compound	symmetry	case	theory	remark	result
RuTi	Pm-3m	Co migration by the vacancy mechanism, on Ru's site, paired with a vacancy of Ru, rich limits set by the pure elements or spontaneous vacancies, ignoring other compounds	optB86b-vdW on r²SCAN geometries	the same calculation in r2SCAN missed its lab check; an upper bound; diffusion in real samples may be far faster	Ru-rich activation energy for diffusion via equilibrium vacancies 6.58 eV; Ti-rich activation energy for diffusion via equilibrium vacancies 5.05 eV
*CH2CHCH2O → *CH2CHCHO + *H over Rh(111)	-	-	rev-vdW-DF2	-	TS C···H distance (bond cleavage) 1.53 angstrom; abs(ν_imag) at the TS, rigid slab 724 cm⁻¹; net atomic Bader charges summed over the adsorbate in the transition state -0.36 e; zero-point energy correction to the forward activation energy -0.17 eV